HSE06 hybrid DFT predicts that intermetallic Nb4W5 in P-3m1 has a calculated energy gap of 0.00 eV.
MACE-MPA-0 (machine-learned potential) predicts that RbKCaO2 in I4mm has a lowest zone-center optical phonon frequency (negative if imaginary) of -119.4 cm^-1.
r2SCAN meta-GGA predicts that intermetallic LaAg2Al2 in I4/mmm (+1% strain applied along the [110] axis) has a cell length a of 4.550 Å, a lattice parameter c of 10.42 Å, a D_calc of 6.288 g/cc, a ⟨dNN⟩ of 2.768 Å, a smallest first-neighbour distance of lanthanum of 3.445 Å and a maximum distance from La to its first-shell neighbors of 3.482 Å.
HSE06 hybrid DFT predicts that rutile GeO2 (biaxial ε∥ = -0.75%, (110) plane) has a calculated energy gap of 3.95 eV. When unstrained GeO2 (rutile, P42/mnm) is measured, the band gap is 4.6 eV.
r2SCAN meta-GGA predicts that ordered Sc0.25In0.25Al0.5N in C2/m (biaxial ε∥ = +2%, (001) plane) has an energy difference ΔE with respect to the unstrained lattice of 10.21 meV per atom and an average of the two in-plane principal stresses (tension taken as positive) of 8.009 GPa.
HSE06 hybrid DFT predicts that In3AlN3Sb in Cm has a volume of 17.5 Å3/atom.
DFT (PBEsol) predicts that the scandium thallium indium selenide Sc3Tl2InSe6 in C2/m (remark: doubtful: the gap is so narrow that the bands may be crossed or inverted) has a calculated Eg^dir of 0.729 eV.
OFR2 predicts that Ta2GaC MAX phase in P63/mmc has an electronic DOS in a window of about ±0.2 eV centered on the Fermi energy of 0.378 states/eV per atom.
DFT (PBEsol) predicts that ordered KRbS0.5Se0.5 in P4mm (remark: doubtful) has an orientationally averaged effective hole mass (harmonic average) of 1.853 m_0.
r2SCAN meta-GGA predicts that LuScZnIn in I4/mmm (remark: without LO-TO splitting) has a highest-frequency Γ mode without LO–TO splitting of 208 cm^-1.
mBEEF predicts that LaYRhGe in Amm2 has a volume of 23.8 Å3/atom.
PET-OMAD-S (machine-learned potential) predicts that AgCuPS4 in I-4 (biaxial ε∥ = -3%, (001) plane) has an energy difference ΔE with respect to the unstrained lattice of 1.124 meV per atom and an average of the two in-plane principal stresses (tension taken as positive) of -0.275 GPa.
DFT (PBEsol) gives the yttrium lutetium vanadium oxide YLuV2O8 in I-4m2 a B0 of 142 GPa.
HSE06 hybrid DFT predicts that intermetallic Ca3Cd2Al in P4/mmm has a volume of 27.8 Å3/atom.
SCAN gives LaPdGa3 in I4mm an electronic DOS in a window of about ±0.2 eV centered on the Fermi energy of 0.420 states/eV per atom.
DFT-LDA gives intermetallic VMnIn in I4mm (remark: without LO-TO splitting) a highest-frequency Γ mode without LO–TO splitting of 322 cm^-1.
HSE06 hybrid DFT gives ordered Cd0.5Hg0.5TlCl in P-4m2 a calculated energy gap of 0.00 eV.
r2SCAN meta-GGA predicts that ScTaN2O in Ima2 has a formation energy of -2.07 eV/atom.
HSE06 hybrid DFT gives TiSiC2 in P63mc (keeping the HfSiC2 lattice) a calculated Eg^dir of 1.806 eV.
HSE06 hybrid DFT predicts that Sr2AsI in R-3m has a calculated Eg^dir of 2.356 eV.
HISS+SOC predicts that RbAu2PS4 in I222 has a volume of 26.9 Å3/atom.
HSE06 hybrid DFT predicts that the nickel tin fluoride NiSnF6 in R-3 (pressurized to 2.5 GPa) has a calculated energy gap of 5.39 eV.
DFT (PBEsol) predicts that intermetallic Ti3Ru5 in P-6m2 has a calculated energy gap of 0.00 eV.
r2SCAN-L predicts that intermetallic NbCuZn2 in P4/mmm has a calculated energy gap of 0.00 eV.